First-principles data

Crystal	Symmetry	Case	Functional	Remark	Result
FeRu2Co3Ga6	C2/m	-	SevenNet-l3i5 (machine-learned potential)	-	bulk modulus B$_{0}$ 166 GPa
CuSeO$_{3}$	P$\bar{1}$	at 2 GPa	rVV10	not the ground state	lowest zone-centre optic mode frequency (negative when imaginary) 91.37 cm-1
Mg$_{3}$ZnSeTe$_{3}$	Cm	-	HSE06	-	theoretical band gap 2.52 eV
titanium hafnium antimonide Ti$_{2}$HfSb	P4/mmm	-	optB88-vdW	-	lowest zone-centre optic mode frequency (negative when imaginary) 110.9 cm-1